DFT results

When AlB2-type magnesium diboride (11-20) (film 9.1 angstroms in thickness) is calculated with SevenNet-0 (machine-learned potential), the surface energy is 2.22 J/m2.
When the (010) surface of W3Mo2 (Fmmm) (6.8 Å film) is calculated with PET-OMat-S (machine-learned potential), the surface energy is 3.07 J/m2.
When the (001) surface of In (I4/mmm) (11.2 Å film) is calculated with WC (remark: doubtful: it includes the strain energy of another functional's geometry), the surface energy is 0.51 J/m2. When In (I4/mmm) is measured, the mean surface energy is 0.63 J/m² (generally measured just below melting point).
We ran rev-vdW-DF2 on the (0001) surface of D019 WIr3 (P63/mmc) (8.8 Å film) (remark: doubtful: it includes the strain energy of another functional's geometry) and found that its surface energy is 3.12 J/m2.
We ran DFT-PBEsol on orthorhombic W2Mo (010) (Fmmm, no. 69) (film 11.1 angstroms in thickness) and found that its surface energy is 3.41 J/m2.
We ran DFT-PBE on monoclinic MgSnO2 (010) (P21/m, no. 11) (film 3.5 angstroms in thickness) (remark: doubtful: it includes the strain energy of another functional's geometry) and found that its surface energy is 0.76 J/m2.
When fcc palladium (110) (film 4.2 angstroms in thickness) is calculated with DFT-PBE, the surface energy is 1.60 J/m2. Measurements on Pd (fcc, Fm-3m) find a mean surface energy of 2.1 J/m².
We ran PET-OMat-S (machine-learned potential) on orthorhombic HfVO4 (010) (Cmmm, no. 65) (film 13.3 angstroms in thickness) and found that its surface energy is 0.76 J/m2.
When B31 rhodium germanide (100) (film 8.5 angstroms in thickness) is calculated with DFT-PBEsol, the surface energy is 2.25 J/m2.
We ran DFT-PBEsol on the (010) surface of GaAl3PSb3 (Cm) (8.5 Å film) and found that its surface energy is 0.60 J/m2.
We ran DFT (r2SCAN) on orthorhombic HfTiNbN3 (010) (Imm2, no. 44) (film 8.7 angstroms in thickness) and found that its surface energy is 1.56 J/m2.
We ran DFT-PBE on trigonal InAlN2 (11-20) (P3m1, no. 156) (film 9.9 angstroms in thickness) (remark: doubtful: it includes the strain energy of another functional's geometry) and found that its surface energy is 1.30 J/m2.